Sr6AsP2At3 in C2/m, No. 12 by HSE06 → conduction-band effective mass 0.19 m_0